{"compound": "bixbyite In2O3", "space_group": "Ia-3", "system": "Mg on In's site next to a vacancy of In, on the In site with 6 O neighbours at a mean 2.18 Å and the In site with 6 O neighbours at a mean 2.19 Å, net spin 4 μB at charge +2 and 3 μB at charge +1", "method": "HISS", "remark": "the same atoms are lower as another defect", "configuration coordinate displacement ΔQ for the +2/+1 transition [amu^½ Å]": 3.14, "max. atomic displacement, +2/+1 [Å]": 0.18}